First-principles data

Al2O9SnSr3 (P-3m1, trigonal), neutral interstitial H (H_i), 45-atom host supercell, chemical potentials taken from the elemental phases; SevenNet-l3i5 (machine-learned potential); ΔEf -1.59 eV
Ti2Fe3Sb2 (R3m), neutral H interstitial, 28-atom cell, from the pure elements; DFT-PBEsol (remark: doubtful); ΔEf 0.62 eV
NbS6Sn2, neutral S vacancy (V_S) (next to 1 Nb and 2 Sn) in a sheet, 27-atom host supercell, chemical potentials taken from the elemental phases; optB88-vdW (remark: doubtful: it includes the strain energy of another functional's geometry); ΔEf 1.34 eV
C2MoSiTi2 (P3m1, trigonal), neutral Si vacancy (V_Si) (12-fold site), 48-atom host supercell, chemical potentials taken from the elemental phases; DFT (r2SCAN); ΔEf 1.85 eV
NbW3S3Se5 (Cm), neutral W vacancy (site 2 of 3), 24-atom cell, from the pure elements; r2SCAN+D3(BJ) (remark: doubtful: the cell, or its vacuum, may be too small for this result); ΔEf 3.76 eV
FeGeNi6 (P4/mmm, tetragonal), neutral Ni vacancy (V_Ni) (next to 4 Fe and 8 Ni), 32-atom host supercell, chemical potentials taken from the elemental phases; r2SCAN+rVV10; ΔEf 2.07 eV
AsBi3S3 (P21/m, monoclinic), neutral As vacancy (V_As), 28-atom host supercell, chemical potentials taken from the elemental phases; SCAN (remark: doubtful: it includes the strain energy of another functional's geometry); ΔEf 1.35 eV
SrCaNI (P-6m2), neutral N vacancy, 32-atom cell, from the pure elements; hybrid DFT (HSE06) (remark: doubtful: it includes the strain energy of another functional's geometry); ΔEf 3.30 eV
B2Cr2Ni (P4/mbm, tetragonal), neutral antisite Cr on the Ni sublattice (Cr_Ni), 40-atom host supercell, chemical potentials taken from the elemental phases; AM05 (remark: doubtful: it includes the strain energy of another functional's geometry); ΔEf -0.26 eV
CHf2Sn (R-3m, rhombohedral), neutral Hf self-interstitial (Hf_i), 28-atom host supercell, chemical potentials taken from the elemental phases; DFT-PBEsol; ΔEf 4.69 eV
La2Ir4CuAs3 (P-4m2), neutral La vacancy, 30-atom cell, from the pure elements; hybrid DFT (HSE06) (remark: doubtful: it includes the strain energy of another functional's geometry); ΔEf 5.33 eV
CoFe14Ge (Cmmm, orthorhombic), neutral Fe vacancy (V_Fe) (site 3 of 6), 32-atom host supercell, chemical potentials taken from the elemental phases; DFT (r2SCAN); ΔEf 2.34 eV
Au2InSn3 (P-6m2), neutral Sn-on-In antisite, 36-atom cell, from the pure elements; DFT (r2SCAN) (remark: doubtful); ΔEf 0.05 eV
Ge2RuZr2 (P4/mbm, tetragonal), neutral Ge vacancy (V_Ge), 30-atom host supercell, chemical potentials taken from the elemental phases; hybrid DFT (HSE06) (remark: doubtful: it includes the strain energy of another functional's geometry); ΔEf 3.79 eV
MoSe7TeW3 (Pm, monoclinic), neutral antisite Te on the Se sublattice (Te_Se) (site 4 of 7), 24-atom host supercell, chemical potentials taken from the elemental phases; OFR2 (remark: doubtful: it includes the strain energy of another functional's geometry); ΔEf 0.86 eV
ordered MgIn4.5Ga0.5 (P4/mmm, tetragonal), neutral In vacancy (V_In) (site 3 of 4), 24-atom host supercell, chemical potentials taken from the elemental phases; DFT (r2SCAN) (remark: doubtful); ΔEf 0.35 eV